Task: estimate the DFT (r2SCAN) result for a complex of a missing Al atom and H at an interstitial site in AlN (charge 0, Cs symmetry, atom: the defect's H, with 1 N as neighbours) (remark: the ground state's spin is unsure).
Answer: H···A distance (A = nearest acceptor faced by N–H, here N) 2.51 Å, nitrogen–nitrogen distance from the donor to the closest acceptor that its N–H bond points towards 3.27 Å and ∠N–H···N (nearest acceptor faced by N–H) 131 degrees

Task: estimate the DFT (r2SCAN) result for B on Ga's site next to interstitial H in wurtzite GaN (P63mc) (charge +1, Cs symmetry, atom: the defect's H, with 1 N as neighbours).
Answer: H···A distance (A = nearest acceptor faced by N–H, here N) 2.38 Å, nitrogen–nitrogen distance from the donor to the closest acceptor that its N–H bond points towards 3.24 Å and ∠N–H···N (nearest acceptor faced by N–H) 142 degrees